amorphous indium gallium zinc oxide with an atomic ratio of In:Ga:Zn = 2:2:1, O atom (bonded to 3 In and 1 Ga at 1.93 to 2.35 Å), defect-free quenched configuration #8; LAK on r²SCAN geometries (remark: such values missed their lab check; a learned potential made the glass); ¹⁷O quadrupole coupling C_Q (eQV_zz/h) 2.57 MHz